First-principles data

At the r²SCAN level, hexagonal MgNi3Ga2 (space group P6/mmm) shows an average Bader volume of Mg of 7.0 Å^3, an average Bader volume of Ni of 16.0 Å^3 and an average Bader volume of Ga of 15.3 Å^3.